compound; symmetry; case; theory; result
ordered ZnTe0.5S0.5; No. 115; -; r²SCAN; constant-volume specific heat capacity at 298 K 0.323 kJ/(kg K)
AuBiSeS; No. 160; mobile electrons; HSE06 + SOC; "thermopower at 900 K for a doping level of 1e+18 cm⁻³ -217 μV/K; thermopower at 900 K for a doping level of 1e+19 cm⁻³ -303 μV/K; thermopower at 900 K for a doping level of 1e+20 cm⁻³ -145 μV/K"
CdRb2Cl2F2; No. 139; -; r2SCAN+rVV10; "average on-site force constant of Rb 41 N/m; average on-site force constant of Cd 140 N/m; average on-site force constant of Cl 55 N/m; average on-site force constant of F 60 N/m"
ZnRbBP2O8; No. 2; at T = 600 K; r²SCAN; "κL along a 1.4 W/m-K; κ_lat (b axis) 0.87 W/m-K; κph ∥ c 1.0 W/m-K"
C8HCsN4O2; No. 2; -; r2SCAN and r2SCAN+rVV10; highest polar LO phonon frequency 3205 cm-1
BiYO4; No. 15; -; r²SCAN; "per-axis rms displacement of Y atoms from equilibrium at 0 K 0.035 Å; per-axis rms displacement of Bi atoms from equilibrium at 0 K 0.028 Å; per-axis rms displacement of O atoms from equilibrium at 0 K 0.057 Å"
ordered Sn0.25Ge0.75S; No. 6; at T = 600 K; r2SCAN+rVV10; "50% thermal conductivity accumulation frequency at 100 nm grain size 60 cm-1; 90% thermal conductivity accumulation frequency at 100 nm grain size 125 cm-1"
Ba2Ge; No. 62; mobile electrons; HSE06 + SOC; "thermopower at room temperature for a doping level of 1e+18 cm⁻³ -357 μV/K; thermopower at room temperature for a doping level of 1e+19 cm⁻³ -174 μV/K; thermopower at room temperature for a doping level of 1e+20 cm⁻³ -58 μV/K"
AsSeS; No. 4; -; r2SCAN+rVV10; theoretical band gap of the nonpolar reference structure 1.39 eV
Rb2TeSe4; No. 12; -; HSE06 + SOC; "intrinsic electrical conductivity in the most conductive direction divided by the relaxation time at 900 K 0.0015 ×10¹⁸ per Ω m s; second-largest principal value of intrinsic σ/τ at 900 K 0.00037 ×10¹⁸ per Ω m s; σ3/τ (undoped, 900 K) 0.00034 ×10¹⁸ per Ω m s"
Be2GeSiP4; No. 82; valence-band holes; HSE06 + SOC; "maximum power factor per unit relaxation time (PF/τ) at room temperature 15 ×10¹⁰ W/(m K² s); maximum power factor per unit relaxation time (PF/τ) at 600 K 46 ×10¹⁰ W/(m K² s); maximum power factor per unit relaxation time (PF/τ) at 900 K 81 ×10¹⁰ W/(m K² s)"
RhNiTeO6; No. 102; -; r2SCAN+U; "E_hull 20 meV/atom; crystal density 6.65 g/cc; spin-orbit-corrected formation energy per atom -1.139 eV per atom"